First-principles data

r²SCAN predicts that the (0001) surface plane of intermetallic RhPd (R-3m, No. 166) has a work function of 4.97 eV.

r²SCAN predicts that the (11-22) surface plane of intermetallic Ti5Sn3 (P6_3/mcm, No. 193) has a work function of 4.04 eV.

r²SCAN predicts that the (101) surface plane of intermetallic Sr2Pd2In (C2/c, No. 15) has a work function of 3.09 eV.

r²SCAN predicts that the (131) surface plane of zirconium vanadium carbide (ZrV5C6) (C2/m, No. 12) has a work function of 3.87 eV.

r²SCAN predicts that the (010) surface plane of zirconium titanium nitride (Zr5TiN6) (Cmcm, No. 63) has a work function of 3.06 eV.

r²SCAN+rVV10 gives the (11-20) surface plane of intermetallic BaAg3Zn2 (P6/mmm, No. 191) a work function of 3.64 eV.

r²SCAN predicts that the (110) surface plane of intermetallic BaMg5Ga2 (Immm, No. 71) has a work function of 2.81 eV.

r²SCAN predicts that the (01-12) surface plane of manganese iron germanide (MnFeGe) (P-3m1, No. 164) has a work function of 4.37 eV.